Computed values

Task: estimate the result of a mean-field microkinetic model on RPBE//rev-vdW-DF2 (worse than guessing on published processes) for Ru thermal ALD on Ru(101̄5) with Ru(Me-amd)2(CO)₂ as the precursor and H₂O as the co-reactant (doses: 10 Pa for 2 s then 100 Pa for 10 s, with 5 s purges, Me-amd: N,N'-dimethylacetamidinate) (remark: this model missed its lab check; every site acts as a step edge in the model; the precursor already loosens a ligand as it lands; the model has no sink for the precursor's carbon, so any that stays limits growth; no sign that the precursor is stable; near this end, growth that counts as self-limited may still rise with the dose).
Answer: upper edge of the ALD window within the scanned range of 50 to 400 °C 300 °C